Computed values

Task: estimate the PBEsol result for SrMgPd2Cd in I-4m2.
Answer: density of states N(E) averaged over approximately EF ± 0.2 eV 0.379 states/eV per atom